| crystal | case | theory | remark | bond dissociation energy at 0 K [eV] |
|---|---|---|---|---|
| gas-phase dissociation SnH3(hmds) → SnH2(hmds) + H | hmds: bis(trimethylsilyl)amido | PBE0-D3(BJ)//ωB97X-D3(BJ) | not checked against measurements | 3.00 |
| gas-phase dissociation CoCp(CO)(NCMe) → CoCp(CO) + MeCN | NCMe: acetonitrile | B2GP-PLYP-D3(BJ)//ωB97X-D3(BJ) | not checked against measurements; a ground state's spin is unsure | 1.26 |
| the gas-phase dissociation Nb(SiMe3)F4 → NbF4 + SiMe3 | - | ωB97M-V//ωB97X-D3(BJ) | not checked against measurements | 2.04 |
| the gas-phase dissociation AlBr3(PMe3) → AlBr3 + PMe3 | - | CCSD(T)//ωB97X-D3(BJ) | not checked against measurements | 1.58 |
| gas-phase dissociation Hf(OMe)4(PMe3) → Hf(OMe)4 + PMe3 | - | PBE0-D3(BJ)//ωB97X-D3(BJ) | not checked against measurements | 0.53 |
| gas-phase dissociation TeCl(OSiMe3) → TeCl + OSiMe3 | - | CCSD(T)//ωB97X-D3(BJ) | not checked against measurements | 2.95 |
| pyridine-ligated BBr$_{3}$ losing atomic Br in the gas phase to form BBr$_{2}$(py) | py: pyridine | CCSD(T)//ωB97X-D3(BJ) | not checked against measurements | 3.02 |
| reaction MoCl$_{5}$(NiPr$_{2}$)(g) → MoCl$_{5}$(g) + NiPr$_{2}$(g) | - | ωB97M-V//ωB97X-D3(BJ) | not checked against measurements; spin-contaminated | 1.08 |
| gas-phase dissociation Mo(C2Me2)(CO)5 → Mo(CO)5 + MeC≡CMe | C2Me2: 2-butyne | B2GP-PLYP-D3(BJ)//ωB97X-D3(BJ) | not checked against measurements | 1.22 |
| gas-phase dissociation Ti(NMe2)(OH)3 → Ti(NMe2)(OH)2 + OH | - | CCSD(T)//ωB97X-D3(BJ) | not checked against measurements | 4.70 |
| gas-phase reaction Co(CO)(NO)(C4H8O) → Co(CO)(NO) + C4H8O | thf: tetrahydrofuran | ωB97M-V//ωB97X-D3(BJ) | not checked against measurements; spin-contaminated | 1.03 |
| gas-phase dissociation GeH3(NEt2) → GeH2(NEt2) + H | - | CCSD(T)//ωB97X-D3(BJ) | not checked against measurements | 3.38 |
| gas-phase dissociation S(OEt)2 → S(OEt) + OEt | - | B2GP-PLYP-D3(BJ)//ωB97X-D3(BJ) | not checked against measurements; a structure keeps a stray imaginary mode | 2.64 |
| gas-phase dissociation HfCp(OMe) → Hf(OMe) + Cp | - | CCSD(T)//ωB97X-D3(BJ) | not checked against measurements | 4.28 |
| gas-phase dissociation La(NMe2)2(OH) → La(NMe2)(OH) + NMe2 | - | r2SCAN-D4//ωB97X-D3(BJ) | not checked against measurements | 3.09 |
| gas-phase dissociation BMe2(NC4H8) → BMe2 + NC4H8 | ligand: pyrrolidino | CCSD(T)//ωB97X-D3(BJ) | not checked against measurements | 5.37 |
| the gas-phase dissociation Sc(iPr)Cl2 → Sc(iPr)Cl + Cl | - | PBE0-D3(BJ)//ωB97X-D3(BJ) | not checked against measurements | 5.30 |
| gas-phase dissociation Co(CO)(NO)(thf) → Co(NO)(thf) + CO | thf: tetrahydrofuran | PBE0-D3(BJ)//ωB97X-D3(BJ) | not checked against measurements | 1.57 |
| the gas-phase dissociation Ti(GeH3)(NMe2)3 → Ti(NMe2)3 + GeH3 | - | ωB97M-V//ωB97X-D3(BJ) | not checked against measurements | 2.37 |
| gas-phase dissociation NbCl5(NMe3) → NbCl5 + NMe3 | - | ωB97M-V//ωB97X-D3(BJ) | not checked against measurements | 0.97 |
| the gas-phase dissociation Mo(NtBu)(OH) → Mo(NtBu) + OH | - | CCSD(T)//ωB97X-D3(BJ) | not checked against measurements; some of this molecule's thresholds have a large triples correction; a ground state's spin is unsure; spin-contaminated | 5.02 |
| gas-phase dissociation La(vinyl)3 → La(vinyl)2 + C2H3 | - | PBE0-D3(BJ)//ωB97X-D3(BJ) | not checked against measurements | 3.19 |
| gas-phase dissociation SeCl(OSiMe3) → SeCl + OSiMe3 | - | ωB97M-V//ωB97X-D3(BJ) | not checked against measurements | 2.81 |